Simulation summary

Crystal & Symmetry & Case & Method & Remark & Defect formation energy [eV] \\
\hline
trigonal ZnHg$_{3}$Cd$_{2}$Te$_{6}$ & P3m1 & neutral point defect Va$_\text{Hg}$ (site 3 of 3), 36-atom host supercell, chemical potentials taken from the elemental phases & DFT-LDA & doubtful & 1.37 \\
L12 AuCu3 & Pm-3m & neutral N interstitial, 32-atom cell, Au-rich & PET-MAD-S 1.6 (machine-learned potential) & - & 1.50 \\